DFT results

compound; symmetry; system; functional; total carbon spin population [electrons]; total fluorine spin population [electrons]; total scandium spin population [electrons]; total silicon spin population [electrons]
4H-SiC; #186; F_C–Sc_Si, 4H host, C-sublattice h site and Si-sublattice k site, +1 charge state, spin-1/2, near-Cs symmetry; PBEsol on HSE06 geometries; 0.26; 0.10; 0.10; 0.54